First-principles data

clean Si(001)-(2×1), reaction AsH3(g) → AsH2* + H* (dissociative adsorption; AsH2 goes to the Si atom and H to the P atom) at the two atoms of one dimer (bare Si and bare P), lateral cell area of 2.36 nm²; r2SCAN+rVV10; transition-state interatomic distance of the As–Si bond made in the reaction 2.41 Å; transition-state interatomic distance of the H–P bond made in the reaction 1.99 Å; d(As–H) at the TS (bond cleaved) 1.66 Å; lower bound on the size of the imaginary frequency along the reaction coordinate at the TS 916 cm-1
O-site vacancy in amorphous quaternary In–Ga–Zn–O, In:Ga:Zn = 4:1:1, averaged over sites, EF = CBM, ½O2 reference; HSE06 (relaxed in HSE06) (remark: a learned potential made the glass; not checked against measurements; some of its traps are shallow in r2SCAN, and may ionise in a larger cell); E_f (q = 0) 3.43 eV
amorphous Ta2O5 with 4.7 OH per nm², HfCl4 adsorbed on a full inhibitor layer of acetic acid (bound by AcOH + OH* → C2H3O2* + H2O; 3.9 per nm²), less one molecule per cell,, 1.27 nm² cell, gas at 10 Pa; transition-state theory on rev-vdW-DF2//r2SCAN+rVV10 (remark: not checked against measurements; one patch of a glass that a learned potential made; the slab has a lower form; with estimated vibrations); log10(equilibrium coverage) of the molecularly adsorbed species at 250 °C, as a fraction of sites and with reactions neglected 0.0
the aqueous cleavage of the Si-O bond of SiF3-OSiH3 (a cluster model of SiO2) by H2SO4, 3 further explicit waters, etchant at 1 mol/L, its parts already together, associative path; r2SCAN-D4/SMD//B3LYP-D4 (remark: this method missed its lab check; in ωB97M-V/SMD it lies below a neighboring minimum, so is no barrier from that side); relative Gibbs energy of TS1 (Si-O formation, 25 °C, separated reactants taken as zero) 40.7 kJ mol⁻¹; ΔG‡(TS2, H transfer) measured from the separated reactants at 25 °C 53.7 kJ mol⁻¹
gaseous PtBr2(CO)2, name: dibromodicarbonylplatinum; r2SCAN-D4//ωB97X-D3(BJ) (remark: not checked against measurements); vertical ionization energy 9.34 eV; adiabatic IE 9.16 eV; vertical electron affinity (VEA) 1.26 eV; EA_ad 2.06 eV; anion vertical detachment energy 2.97 eV
a-InGaZnO (In:Ga:Zn = 1:2:1), O atom (bonded to 1 In, 1 Ga and 1 Zn at 1.84 to 2.14 Å), non-defective cell, melt-quench realization 2; r2SCAN with semicore states (remark: such values missed their lab check; a learned potential made the glass); C_Q (e²qQ/h) of ¹⁷O 4.86 MHz
In2O3 with an amorphous structure, O atom (bonded to 4 In; 3.33 Å from the defect) at an O vacancy (charge 0; the missing O was bonded to 4 In; nearest metals In at 1.6 Å, In at 2.1 Å, In at 2.1 Å and In at 2.7 Å); r²SCAN (remark: not checked against measurements; a learned potential made the glass; it may ionize in a larger cell; with the core hole its sign may differ); O 1s BE shift (initial state only) vs. mean O BE of the defect-free film 0.35 eV; ΔEB(O 1s, initial state) with respect to the same site in the defect-free cell -0.10 eV
clean C54-TiSi2(001), surface Ti atom (bonded to H and 8 Si, and to C of the adsorbate; 0.1 Å above the adsorbate-free surface's top heavy atom) beside intact adsorbed InMe3, adsorbed at a surface density of 0.64 × 10¹⁴ per cm²; PBEsol ΔSCF on r2SCAN+rVV10 geometries (remark: its lab check passed, but had no case like this; the thin slab distorts; the surface is metastable, as it has a lower form; at best metastable, as a reacted form is lower); Ti 2p3/2 core-level shift with respect to the substrate line 0.72 eV
Cu substituting for Al at the Σ3 (112)[1-10] symmetric tilt grain boundary in CsCl-type RuAl, 2.29 solute atoms per nm²; PBEsol + Landauer transport (remark: the same calculation in r2SCAN missed its lab check on pure metals' clean boundaries; a lower, rearranged form isn't counted; may not be converged); ΔRA relative to the clean boundary 0.141 fΩ m²; Sharvin-corrected specific resistance 0.763 fΩ m²; average reflection probability R 51.0 %; Landauer conductance per unit area 0.6692 ×10¹⁵ S/m²
pristine (0001) face of the α polymorph of Al2O3, ordered monolayer of the sulfonic acid C6H6O3S (R-SO3H → RSO3* + H*, R = phenyl, H* on a surface anion), 3.41 molecules/nm², 2 per cell; r2SCAN+rVV10 on rev-vdW-DF2 geometries (remark: not checked against measurements); monolayer formation energy per molecule from the uncoated substrate and the vapor (negative values favorable) -3.21 eV
SiH3CH2CHCH2* → CH2CHCH2* + SiH3* on Si-terminated CoSi2(111); rev-vdW-DF2 (remark: this method missed its lab check); activation barrier relative to the adsorbed reactant 1.18 eV; transition-state energy referenced to the vapour-phase reactant 0.48 eV
amorphous InGaZnO4 quenched at 3 K/ps, Zn atom (bonded to 4 O at 1.89 to 2.02 Å), non-defective cell, melt-quench realization 1; LAK on r2SCAN geometries (remark: such values missed their lab check; a learned potential made the glass); zinc-67 quadrupolar coupling C_Q -12.3 MHz
zincblende GaAs, Sc-on-Ga substitution; DD-RSH-CAM; d_min(Sc–As), q = 0 2.54 Å; off-centre displacement of the Sc atom at charge 0 0.13 Å
3-hexyne adsorbed on α-cristobalite SiO2(101) with 2.4 OSiMe3 and 2.4 OH per nm², coverage 0.61 per nm², reacted: C7H13 (with CH3 from the surface, on Si); rev-vdW-DF2//r2SCAN+rVV10 (remark: not checked against measurements; one of several forms of this termination; other products may be lower); reaction energy for chemisorption from the gas, with reaction at the surface (negative = exothermic) -1.51 eV
polar orthorhombic (Pca21) ZrO2 with Ce on 6.25% of the cation sites, σ = 0, single SQS configuration, Zr30Ce2O64; r²SCAN; cell length a 5.305 Å; unit-cell edge b 5.098 Å; c-axis lattice constant 5.125 Å
NH2/NH-terminated amorphous Si3N4 (4.3 NH2/nm², 4.3 NH/nm²), reaction N-H* + HfCp(NMe2)3 → N-Hf(C5H5)(NMe2)2* + HNMe2 (HfCp(NMe2)3 = (cyclopentadienyl)tris(dimethylamido)hafnium) at a full inhibitor layer of acetylacetone (enol) (bound by Hacac + NH2* → C5H7O2* + NH3; 3.4 per nm²), less one molecule per cell,, slab cell with a surface area of 1.16 nm²; optB88-vdW//r2SCAN+rVV10 (remark: not checked against measurements; from a constrained structure, not a true saddle; its edge-sharing tetrahedra may be unusually reactive; one patch of a glass that a learned potential made; the slab has a lower form); ΔE‡ relative to the separated reactants 1.11 eV; activation barrier relative to the adsorbed state 2.27 eV; ΔETS = ETS(with inhibitor) − ETS(without inhibitor), best site on each surface 1.72 eV
cubic Y2O3 (Ia-3, cubic), H at an interstitial site, charge 0, spin 1/2, about C3 symmetry, nucleus: Y with 6 O at 2.26 to 2.33 Å and 1 H at 2.44 Å, 2.44 Å from the atom with the most spin, mean of 4 alike; HSE06 (remark: this charge is never the stable one; the isotropic part lacks core polarization); ⁸⁹Y Fermi contact coupling a_iso 7.86 MHz; ⁸⁹Y uniaxial hyperfine constant (A∥ − a_iso)/2 -0.32 MHz
clean W(110) surface, HfI4 adsorbed on a full inhibitor layer of butanal (bound by butanal → C4H7O* + ½ H2; 4.0 per nm²), slab cell with a surface area of 1.48 nm²; rev-vdW-DF2//r2SCAN+rVV10 (remark: not checked against measurements); adsorption energy for molecular (undissociated) adsorption, negative if favorable -0.34 eV
gas-phase reaction HfCl4 + HF → HfFCl3 + HCl; PBE0-D3(BJ) (remark: not checked against measurements; the reactants first form a complex; the barrier from the reactants' complex may be much higher); enthalpy of activation, ΔH‡, at T = 298 K for a single step, with separated reactants as the zero of enthalpy -0.9 kJ mol⁻¹; entropy of the transition state relative to the separated reactants at 298 K and 1 bar, single step -128 J/(mol K)
zero-bias MIM junction of FE Hf0.5Zr0.5O2(001) (Pca2_1) with Ru(0001) on both sides, 8 cation planes thick, ordered alloy, hcp Ru strained to fit the film, abrupt single-domain model, polarization counted from cubic fluorite, polarized from bottom to top, with one O vacancy in the outermost layer at the bottom interface, one per 79 Å², neutral cell, planes counted from the interface that the polarization points away from; r2SCAN+rVV10 (remark: not checked against measurements; the electrode is strained by up to 5.9%); out-of-plane polar off-centering of cations relative to anions in cation plane 2 0.32 Å; out-of-plane polar off-centering of cations relative to anions in cation plane 3 0.32 Å; out-of-plane polar off-centering of cations relative to anions in cation plane 4 0.32 Å; out-of-plane polar off-centering of cations relative to anions in cation plane 5 0.33 Å; out-of-plane polar off-centering of cations relative to anions in cation plane 6 0.33 Å; out-of-plane polar off-centering of cations relative to anions in cation plane 7 0.35 Å
a free-standing (101) film of 8 cation layers cut from polar orthorhombic (Pca21) Hf0.5Zr0.5O2, polar axis c, Hf and Zr in alternate planes, 1×2 cell, with 3 × (F⁻ added on the positive face and O replaced by F on the negative face) per 74 Å² cell; r2SCAN on r2SCAN+rVV10 geometries (remark: not checked against measurements; includes the effect of the field from its faces' net charge); excess energy normalised to surface area, averaged over both sides, taking the crystal and free HF and H2O at 0 K as zero 0.835 J/m^2; energy measured from bulk monoclinic (P21/c) and reservoirs of free HF and H2O at 0 K 294.4 meV per cation; ΔE per added surface charge pair vs. the bare slab (HF consumed, H2O released, ΔE < 0 is favorable) -3.418 eV
wurtzite AlN with Ca on 16.7% of the cation sites and Zr on 16.7% of the cation sites, (0001) film at +2% biaxial strain, one quasi-random Al32Ca8Zr8N48 cell; r2SCAN+rVV10 (remark: this method missed its lab check); ε∞ (E ⊥ c) 5.14; ε∞ (E ∥ c) 5.31
SiBCN glass (H atomic fraction 8%, model stoichiometry Si28B24N54C8H10), reaction B-C + H2O → B-OH + H-C of one molecule with one B-C bond, attack on B bonded to 2 N and 1 C, at one 1.59 Å bond chosen for a low-energy TS, the leaving C linked to 3 B and 1 Si with angles of 99°, 116° and 126° to that bond; r2SCAN+rVV10 (remark: this method missed its lab check on reaction energies; the glass is a bond-switching model; this glass's gap and easiest reactions may be those of defects); net reaction energy E_rxn (reference: molecule in vacuum and empty glass matrix, negative values favorable) -1.86 eV
short-circuited Pt/KNbO3/Pt heterostructure (tetragonal P4mm film, all layers (001)-oriented), 17 cation planes thick, ending in NbO2, fcc Pt strained to fit the film, abrupt single-domain model; PBEsol on r2SCAN+rVV10 geometries (remark: the same calculation in r2SCAN+rVV10 missed its lab check; sensitive to the k-mesh; carriers spilled into the film in r2SCAN+rVV10, so barriers and fields reflect a pinned band edge, not the interface; includes any change in the interface's bonding); n-type SBH difference between polarization states (away from minus toward the electrode) 0.47 eV
isolated slab of 6 cation layers cleaved from bulk brookite TiO2 parallel to (100), 3 adsorbed H2O per face per 28 Å² surface unit cell, indices based on a 9.2 × 5.4 × 5.1 Å unit cell; r2SCAN+rVV10 (remark: not checked against measurements); bulk-referenced out-of-plane strain between cation planes 1 and 2 (labeled from the surface, two-face average) -1.6 %; bulk-referenced out-of-plane strain between cation planes 2 and 3 (labeled from the surface, two-face average) -0.2 %; bulk-referenced out-of-plane strain between cation planes 3 and 4 (labeled from the surface, two-face average) -0.5 %
Be-for-Al substitution at the (21-30) 180° domain wall of wurtzite-structure AlN, kinked IDB*, kink spacing 2½ cells, migrating by kink motion, charge state -1, one defect per 82 Å² of wall; LDA on r2SCAN+rVV10 geometries (remark: not checked against measurements); activation energy for motion of an equal area of pristine domain wall 0.976 eV
a-InGaZnO (In:Ga:Zn = 1:1:4), In atom (bonded to 5 O; 3.19 Å from the defect) at an O vacancy holding one H (charge +1; as H on metal; the missing O was bonded to 1 In, 1 Ga and 1 Zn; nearest metals In at 1.8 Å, Zn at 2.5 Å, Ga at 2.6 Å, In at 3.2 Å and Zn at 3.4 Å); r²SCAN (remark: such values missed their lab check, which had only other elements; a learned potential made the glass); C_Q (e²qQ/h) of ¹¹⁵In -298 MHz; quadrupolar asymmetry parameter ηQ 0.30
Ni in place of one Ru atom 0.7 Å below the Ru(10-10) surface; BEEF-vdW on rescaled rev-vdW-DF2 geometries (remark: the same calculation in rev-vdW-DF2 missed its lab check on pure metals); substitution energy E_sub (Ni from FM bulk Ni, Ru to bulk Ru) 0.01 eV; segregation energy relative to the equivalent site 4.6 Å below the surface (negative if this site is favored) -0.30 eV
Si at the Σ5 (310)[001] symmetric tilt grain boundary in bcc Mo, substituting for Mo, 1.27 solute atoms per nm²; r2SCAN + Landauer transport (remark: this method missed its lab check on pure metals' clean boundaries); ΔRA relative to the clean boundary 0.104 fΩ m²; Sharvin-corrected specific resistance 0.771 fΩ m²; average reflection probability R 48.6 %; Landauer conductance per unit area 0.6305 ×10¹⁵ S/m²
acid hydrolysis of the Si–N bond in the SiCN cluster model Si(CH3)2(NH2)-NHSiH3 by aqueous H3O⁺, with 3 extra explicit water molecules and 1 M etchant, via an associative route; ωB97M-V/C-PCM//B3LYP-D4 (remark: this method missed its lab check); G_rel of the reactant complex (RC) at 25 °C, with the infinitely separated reactants set to zero -30.9 kJ mol⁻¹; free energy of TS1 with respect to the isolated reactants at 25 °C (Si–O formation with 2 H transfers) 23.5 kJ mol⁻¹; ΔG(INT1, adduct) at 25 °C relative to separated reactants 14.5 kJ mol⁻¹; ΔG‡(TS2, H transfer) measured from the separated reactants at 25 °C 12.9 kJ mol⁻¹; ΔG(separated reactants → adduct Int2) at 25 °C -44.1 kJ mol⁻¹; ΔG(TS3, Si–N cleavage) vs. separated reactants at 25 °C -35.0 kJ mol⁻¹
a-InGaZnO (In:Ga:Zn = 2:1:2), O atom (bonded to 2 In and 2 Zn; 2.70 Å from the defect) at interstitial H (charge -1; as a hydroxyl; nearest metals Ga at 2.4 Å, Zn at 2.4 Å, Zn at 2.6 Å, Zn at 2.7 Å and Zn at 2.9 Å); r²SCAN (remark: such values missed their lab check; a learned potential made the glass; metals trap two of the electrons, and in HSE06 such forms are almost never as stable as charge +1; includes a lasting rearrangement of the glass); C_Q (e²qQ/h) of ¹⁷O 1.93 MHz; quadrupolar asymmetry parameter ηQ 0.52
vacuum-separated HfO2 (001) slab containing 6 cation layers and constructed from the monoclinic structure (space group P21/c), 2×1 cell, bare, doped with 2 La for Hf and 1 O vacancy per 53 Å² cell, dopants in the middle layers; r2SCAN+rVV10 (remark: not checked against measurements; the doped film is only metastable; the k-mesh can miss a band edge); IP (surface with the higher vacuum level) 7.43 eV; ionization potential (IP) at the face with the lower vacuum level 6.81 eV; EA (higher-vacuum-level surface) 3.78 eV; electron affinity of the surface with the lower vacuum level 3.17 eV; calculated E_gap (counting any surface states) 3.6 eV